| Crystal | System | Theory | Remark | ΔBE(Hf 4f7/2) vs. the substrate peak [eV] | Initial-state contribution to the substrate-referenced hafnium 4f7/2 binding-energy shift [eV] | Hf 4f7/2 core-level shift from the substrate line (final-state part only) [eV] |
|---|---|---|---|---|---|---|
| bare (001) surface of monoclinic HfO2 | surface Hf atom (bonded to 4 O, and to 5 C of the adsorbate; 0.7 Å below the adsorbate-free surface's top heavy atom) beside intact adsorbed Ru(EtCp)2, 0.95 nm⁻² coverage | r2SCAN ΔSCF on r2SCAN+rVV10 geometries | its lab check passed, but had no case like this; the surface is metastable, as it has a lower form; partly dissociated, with a bond stretched by over 18%; a bond of the surface opens; less sure for a transition metal in a compound | -0.26 | -0.05 | -0.21 |